First-principles data

formula & space group & case & functional & remark & result \\
\hline
H-Si(111) surface with each top Si atom singly terminated & - & etch step (*Si)Si(OH)3 + H2O(g) → *SiH + Si(OH)4(g) (H2O breaking the last Si-Si back bond; once the site has reacted with 2 H2O), 1.15 nm² cell & HSE06-D3(BJ)//r²SCAN+rVV10 with a CCSD(T) cluster correction & not checked against measurements & initial-state adsorption energy E$_{ad}$ (negative for binding) -0.44 eV \\
titanium ruthenium phosphide (TiRuP) & No. 189 & r2SCAN structure & r²SCAN+SOC + Boltzmann transport with a constant mean free path & the same calculation in r2SCAN missed its lab check; a component's sign depends on the scattering that is assumed; so anisotropic that a polycrystal's value can lie far from the mean & ordinary low-field Hall coefficient R$_H$ for B ∥ a at 295 K (negative for electrons) -0.137 ×10⁻¹⁰ m³/C; ordinary Hall coefficient R$_0$ in the low-field limit (T = 295 K, H ∥ c, negative for electrons) 12.8 ×10⁻¹⁰ m³/C; ordinary R$_H$ at 295 K (low-field limit, directional average, negative if electron-like) 4.17 ×10⁻¹⁰ m³/C \\
HN(CH$_3$)$_2$ on tetragonal WSi$_2$(112) with Si termination & - & - & optB88-vdW//rev-vdW-DF2 & the same calculation in rev-vdW-DF2 missed its lab check on binding energies & adsorption Gibbs free energy ΔG$_{ads}$(T, p) at T = 200 °C and p = 10 Pa, harmonic approximation -0.14 eV; adsorption Gibbs free energy ΔG$_{ads}$(T, p) at T = 300 °C and p = 10 Pa, harmonic approximation 0.11 eV; adsorption Gibbs free energy ΔG$_{ads}$(T, p) at T = 400 °C and p = 10 Pa, harmonic approximation 0.36 eV \\
AlHCl₂* → AlCl₂* + H* on Cu(111) & - & - & rev-vdW-DF2 & this method puts whole depositions too far uphill & reaction energy with each species adsorbed separately -0.15 eV \\
MoF$_4$ + Cl⁻ channel of DEA to gaseous MoF$_4$Cl & - & - & ωB97M-V//ωB97X-D3(BJ) & not checked against measurements & thermochemical threshold E$_{th}$(0 K) -1.02 eV \\
non-crystalline Si$_3$N$_4$ with 4.3 surface NH$_2$ and 4.3 surface NH per square nanometer & - & reaction N-H* + AlMe2(OiPr) → N-AlMe(OiPr)* + CH4 (AlMe2(OiPr) = isopropoxodimethylaluminium), 1.16 nm² cell & ωB97M-V//r²SCAN+rVV10 & not checked against measurements; its edge-sharing tetrahedra may be unusually reactive; one patch of a glass that a learned potential made; the slab has a lower form & reaction energy to the adsorbed products, relative to the separated reactants -2.49 eV; reaction energy including product desorption, relative to the separated reactants -2.37 eV; reaction energy for desorption of the gaseous product 0.12 eV \\
the reaction cyclo[C(CH2CH3)(O)CHCHCHCH]* → CH3CH2C(O)CHCHCHCH* on Rh(111) & - & - & rev-vdW-DF2 & not checked against measurements & reaction energy with each species adsorbed separately -0.42 eV \\
α-PbO$_2$-type TiO$_2$ co-doped with 1 Sr on Ti sites and 2 F on O sites in 16 formula units & - & lowest arrangement found, stress-free & HSE06 on r²SCAN+rVV10 geometries & the same calculation in r2SCAN+rVV10 missed its lab check; the rutile cell can't hold a distortion that may lower it; the α-PbO2-type cell is partly reconstructed; these methods wrongly put other TiO2 phases below rutile; the α-PbO2-type cell's phonons weren't tested & total energy with respect to the rutile phase -25.2 meV per formula unit \\
SiH$_3$OC(CH$_3$)(CHC(CH$_3$)(O)) on NiSi(111), mixed Ni/Si termination & - & - & r²SCAN+rVV10//rev-vdW-DF2 & the same calculation in rev-vdW-DF2 missed its lab check on binding energies; a lower, chelated state may have been missed & adsorption Gibbs free energy ΔG$_{ads}$(T, p) at T = 200 °C and p = 10 Pa, harmonic approximation -0.89 eV; adsorption Gibbs free energy ΔG$_{ads}$(T, p) at T = 300 °C and p = 10 Pa, harmonic approximation -0.59 eV; adsorption Gibbs free energy ΔG$_{ads}$(T, p) at T = 400 °C and p = 10 Pa, harmonic approximation -0.28 eV \\
amorphous In-Ga mixed oxide with a molar In-to-Ga ratio of 2:1 & - & Ga atom (bonded to 5 O at 1.80 to 2.07 Å), defect-free, quenched sample 1 & r²SCAN with semicore states & such values missed their lab check; a learned potential made the glass & C_Q (e²qQ/h) of ⁷¹Ga -16.7 MHz \\
gaseous MoOFCl⁻ & - & doublet, anion of: chlorofluorooxomolybdenum & ωB97X-D3(BJ) & - & stockholder (Hirshfeld) charge on Mo 0.23 e; stockholder (Hirshfeld) charge on O -0.46 e; stockholder (Hirshfeld) charge on F -0.37 e; stockholder (Hirshfeld) charge on Cl -0.41 e; Mo Hirshfeld spin population 0.93; O Hirshfeld spin population -0.03 \\
am-InGaZnO$_4$ & - & Ga atom (with a share of the trapped electrons; neighbours O at 1.90, 1.93 and 1.94 Å; nearest metal Zn at 2.49 Å; 3.8 Å from the defect) at an O vacancy (charge 0; the missing O was bonded to 2 Ga and 1 Zn; nearest metals Ga at 2.3 Å, Zn at 2.7 Å, Ga at 3.1 Å, Ga at 3.2 Å and Zn at 3.5 Å) & LAK ΔSCF on r²SCAN geometries & not checked against measurements; a learned potential made the glass; includes a lasting rearrangement of the glass & E$_B$(Ga 2p) − ⟨E$_B$(Ga 2p, defect-free film)⟩ -0.75 eV \\